First-principles data

Calculations on a ferroelectric Pca2_1 Hf₀.₅Zr₀.₅O₂(001) film sandwiched between W(110) electrodes under short-circuit conditions (8 cation planes thick, ordered alloy, bcc W strained to fit the film, abrupt single-domain model, polarization counted from cubic fluorite, with Ta in place of all the outermost cations and 1/2 O added for each outermost cation at its top interface, polarized away from the top interface) with LDA on r2SCAN+rVV10 geometries (remark: not checked against measurements) yield a change in electron barrier height at the top interface relative to the stoichiometric interface of 0.33 eV.

With r2SCAN+rVV10, we obtain for the reaction O-SiMe2(NMe2)* + NH2 → O-SiMe(NMe2)(CH2)* + NH3 (hydrogen abstraction by a radical; following O-H* + SiMe2(NMe2)2 → O-SiMe2(NMe2)* + HNMe2; the grafted Si is bonded to one O of the surface) on SiO₂(101) surface (α-cristobalite) bearing 4.9 OH/nm² as single silanols (1.63 nm² cell) (remark: not checked against measurements) an adsorption energy prior to reaction, negative for binding of -0.22 eV, a reaction energy ΔE, separated reactants → separated products of -0.29 eV, a reaction energy from separated reactants to adsorbed products, before desorption of -0.42 eV and an energy of desorption of the gaseous product of 0.14 eV.

Calculations on HfCl4 adsorbed on a full inhibitor layer of 1-hexyne (bound by BuCCH → C6H9* + ½ H2; 5.4 per nm²) on bare (110) face of tungsten (1.48 nm² cell, gas at 10 Pa) with transition-state theory on rev-vdW-DF2//r2SCAN+rVV10 (remark: not checked against measurements; with estimated vibrations) yield a common logarithm of the fraction of sites occupied by the intact molecule at equilibrium at 250 °C, disregarding reactions of -9.9.

With rev-vdW-DF2, we obtain for gaseous Hf(C7H13N2)2(NMe2)2 (C7H13N2 has SMILES CN=C(C)C=C(C)[N-]C) (from the crystal with space group P21/c, 4 formula units per primitive cell, hypothetical packing copied from the Zr analogue) an electric dipole moment of 2.38 D and an average length of the Hf–N bonds of 2.196 Å.